regular Si-Si bond with added H and Cl near the interface of SiO2 on Si0.75Ge0.25(001) strained to Si, located in Si0.75Ge0.25, interface 1 at a distance of 1.6 Å
functional: DFT (r2SCAN)
remark: one site in one model; not checked against measurements
passivation reaction energy (negative if exothermic) exchanging atoms with H2 molecules and Cl2 molecules (Fermi level at mid-gap of Si0.75Ge0.25): -0.36 eV
passivation reaction energy (negative if exothermic) from HCl (Fermi level at mid-gap of Si0.75Ge0.25): 0.61 eV